First-principles data

According to GW (G0W0@r²SCAN), HgC4N2H4Cl2 [C2/m] has a calculated minimum direct band gap of 4.85 eV, a quasiparticle weight at the valence band maximum of 0.78, a quasiparticle residue at the bottom of the conduction band of 0.78, a calculated band gap with SOC of 4.51 eV and a calculated smallest same-k valence-to-conduction gap with SOC of 4.79 eV. According to DFT (r2SCAN), ThGe2 [Cmcm] has a formation energy from the elements of -0.65 eV atom⁻¹. At the r²SCAN+rVV10 level, Ca<sub>2</sub>Ga<sub>2</sub>O<sub>2</sub>Se<sub>3</sub> [P-3m1] shows a shear modulus of 25.0 GPa, a Young's modulus of 62.6 GPa, a Poisson ratio (ν) of 0.25, a theoretical density of 4.35 g/cm³, a K of 38.9 GPa and an A<sub>U</sub> of 1.5. At the DFT (r2SCAN) level, Li<sub>2</sub>CuP<sub>2</sub>O<sub>7</sub> [C2/c] shows a ratio of bulk modulus to shear modulus of 2.18, a longitudinal speed of sound of 5.50 km s⁻¹, a transverse acoustic velocity of 2.93 km s⁻¹, a mean sound speed of 3.28 km s⁻¹, a T<sub>D</sub> of 423 K and a minimum lattice contribution to the thermal conductivity of 1.2 W/m-K. At the DFT (r2SCAN) level, Mg<sub>4</sub>PtGa<sub>3</sub> [Pmm2] shows a real dielectric function ε<sub>1</sub>(633 nm) of -8.6 and an imaginary part of the dielectric function at 633 nm of 33. According to DFT (r2SCAN), Hf<sub>2</sub>WRu<sub>5</sub>B<sub>2</sub> [P4/mbm] has a B-site V<sub>zz</sub> of -0.07 ×10²¹ V/m², an asymmetry parameter η of the B EFG tensor of 0.34, an absolute value of the nuclear quadrupole coupling constant of boron of 0.070 MHz and a highest pure quadrupole resonance frequency of boron of 0.036 MHz. According to DFT (r2SCAN), Sc<sub>2</sub>CoAl<sub>4</sub>Si<sub>2</sub> [I4/mmm] has a N(E<sub>F</sub>) of 0.23 per eV per atom. According to DFT (r2SCAN), Co<sub>4</sub>Ni<sub>15</sub>Ge [P4/mmm] has a formation energy from the elements of -0.03 eV atom⁻¹. According to DFT (r2SCAN), Sr<sub>3</sub>Al<sub>3</sub>Si<sub>2</sub> [Cmcm] has an avg. Bader vol. (Sr) of 21.2 Å³, an avg. Bader vol. (Al) of 22.7 Å³ and an avg. Bader vol. (Si) of 39.0 Å³. At the DFT (r2SCAN) level, NaLaCu<sub>2</sub>P<sub>2</sub> [P-3m1] shows an ε<sub>2</sub>^inter(0.5 eV) of 0.96, an ε<sub>2</sub>^inter(0.75 eV) of 1.0, an ε<sub>2</sub>^inter(1 eV) of 3.4, an ε<sub>2</sub>^inter(1.25 eV) of 4.7, an ε<sub>2</sub>^inter(1.5 eV) of 8.1 and an ε<sub>2</sub>^inter(2 eV) of 15. At the DFT (r2SCAN) level, Au<sub>3</sub>In<sub>2</sub>Ga<sub>2</sub> [C2/m] shows a volume of 20.8 Å³/atom. At the DFT (r2SCAN) level, ordered Mn<sub>2</sub>Ga<sub>0.5</sub>Al<sub>2.5</sub> [C2/m] shows a bulk elastic modulus of 92 GPa. According to hybrid DFT (HSE06), C<sub>16</sub>H<sub>20</sub>O<sub>2</sub>S [P-1] has a calculated VBM–CBM gap of 4.82 eV. According to DFT (r2SCAN), BaAg<sub>4</sub>Si<sub>2</sub> [Cmmm] has a bulk elastic modulus of 75 GPa. At the DFT (r2SCAN) level, Pd<sub>4</sub>AuBi [C2/m] shows a R(450 nm) of 54 %, a R(550 nm) of 61 %, a R(633 nm) of 62 % and a R(650 nm) of 62 %. According to DFT (r2SCAN), CuAg6Au5 [Immm] has a bare intraband plasma frequency ħω_p of 8.10 eV, a minimum Drude plasma frequency over polarization directions of 7.96 eV, a plasmonic FOM (−Re ε/Im ε) at 633 nm of 6.3, a solar absorptance α<sub>s</sub> (opaque) of 17 %, a visible light transmission (VLT) through a 10 nm film of 59 % and a spectral width of the hyperbolic regime of 0.00 eV.